Formula	Space group	Case	Method	Remark	Result
InGaSSe	P-3m1	+1.2% biaxial strain in the (0001) plane	PBE+D3(BJ)	-	strain normal to the (0001) plane -0.767 %
Sc2InN3	Immm	-	r2SCAN	-	volume 11.9 Å³/atom
GeSnO2	P4mm	-	HSE06@PBE	-	theoretical band gap 1.34 eV
CoAg2Cu	P-6m2	+0.5% (0001) biaxial strain	EAM (force field)	-	volume 14.7 Å³/atom
LiMoN2	R3m	+2% (10-10) biaxial strain	PBEsol	-	density of states within about 0.2 eV of the Fermi level 0.644 states/eV per atom; mean Fermi velocity 2.885 10⁵ m/s
PdPt3	R-3m	-	MACE-MPA-0 (machine-learned potential)	-	lowest optical phonon at the zone centre (negative if imaginary) 50.41 cm⁻¹
TiMo3CN3	P3m1	-	LDA	-	density of states within about 0.2 eV of the Fermi level 0.298 states/eV per atom
Re3S5Se	-	sheet, on the lattice of W3S5Se	PW91	doubtful	work function 4.28 eV
LiCd5O3F5	R3m	-1% (0001) biaxial strain	PBEsol	-	mean electron mass 0.25 m_e
LuTaN2F2	P-4m2	-	HSE06@PBE	-	theoretical smallest direct gap 3.785 eV
Fe2CoNi	P4/mmm	-	PBEsol	-	energy of formation 0.04 eV/atom
Sr2AsH	P4/mmm	-1% (001) biaxial strain	LDA	-	volume 24.4 Å³/atom
alpha-AlH3	-	external pressure of 4.5 GPa	PW91	without LO-TO splitting	top optical phonon 2022 cm-1
TiS2	Pa-3	-	LDA	-	density of states within about 0.4 eV of the Fermi level 0.581 states/eV per atom; shear modulus (Hill average) 35.34 GPa; Young's modulus (Hill average) 96.58 GPa; Poisson's ratio (Hill average) 0.366; longitudinal speed of sound in a polycrystal 6.791 km/s; transverse speed of sound in a polycrystal 3.118 km/s
LiCu3Al4O8	C2	-	HSEsol	-	theoretical smallest direct gap 3.051 eV
Hf6AlBSb	P-6	-	PET-OMat-S (machine-learned potential)	-	lowest optical phonon at the zone centre (negative if imaginary) 85.48 cm⁻¹